Simulation summary

Crystal & Method & Remark & Result \\
\hline
amorphous Al$_{0.53}$La$_{0.47}$O$_{x}$ & r2SCAN+rVV10 & a learned potential made the glass & mass per unit volume 4.83 g cm⁻³ \\
amorphous Te$_{0.52}$As$_{0.28}$Se$_{0.14}$Sb$_{0.06}$ & r2SCAN+rVV10 & a learned potential made the glass & mass per unit volume 5.26 g cm⁻³ \\
amorphous Si$_{0.69}$B$_{0.2}$Zn$_{0.11}$O$_{1.79}$ & r2SCAN+rVV10 & a learned potential made the glass & density (d) 2.351 g cm⁻³; elastic modulus (E) 44.547 GPa; average cation coordination 3.752; bond length (mean) 1.615 Å; formation energy per atom (E$_{form}$) -2.752 eV atom⁻¹ \\
amorphous Co$_{0.42}$Fe$_{0.38}$B$_{0.2}$ & DFT-r2SCAN & a learned potential made the glass & mass per unit volume 7.84 g cm⁻³ \\
amorphous Al$_{0.57}$Si$_{0.23}$Mg$_{0.2}$O$_{1.52}$ & r2SCAN+rVV10 & a learned potential made the glass & density (d) 2.898 g cm⁻³; elastic modulus (E) 120.129 GPa; average cation coordination 4.494; bond length (mean) 1.819 Å; formation energy per atom (E$_{form}$) -3.107 eV atom⁻¹ \\
amorphous Hf90La5Ta5 oxide & r2SCAN+rVV10 & a learned potential made the glass & mass per unit volume 9.07 g cm⁻³ \\
amorphous Se$_{0.52}$Sb$_{0.4}$Ge$_{0.08}$ & r2SCAN+rVV10 & a learned potential made the glass & mass per unit volume 5.18 g cm⁻³ \\
amorphous Al56Si44 oxynitride with 29% N & r2SCAN+rVV10 & a learned potential made the glass & mass per unit volume 2.95 g cm⁻³ \\
amorphous silicon aluminum titanium oxynitride (Si$_{0.47}$Al$_{0.46}$Ti$_{0.07}$O$_{1.493}$N$_{0.185}$) & a learned potential & - & mass per unit volume 2.659 g cm⁻³; atomic number density 77.344 atoms/nm³; mean coordination of the cations 4.211 \\
amorphous Hf$_{0.95}$Nb$_{0.05}$O$_{x}$ & r2SCAN+rVV10 & a learned potential made the glass & mass per unit volume 9.38 g cm⁻³ \\
amorphous Se$_{0.47}$Te$_{0.22}$Si$_{0.18}$Ge$_{0.13}$ & r2SCAN+rVV10 & a learned potential made the glass & mass per unit volume 4.15 g cm⁻³ \\
amorphous Bi$_{0.61}$Nb$_{0.39}$O$_{1.89}$ & r2SCAN+rVV10 & a learned potential made the glass & density (d) 6.740 g cm⁻³; elastic modulus (E) 50.502 GPa; average cation coordination 5.485; bond length (mean) 2.171 Å; formation energy per atom (E$_{form}$) -2.061 eV atom⁻¹ \\